Crystal & Symmetry & Functional & Mean electron effective mass [electron masses] \\
\hline
beta-moly disilicide & - & DFT (r2SCAN) & 0.45 \\
Ag$_{2}$HgSiSe$_{2}$S$_{2}$ & C2 & DFT (r2SCAN) & 0.18 \\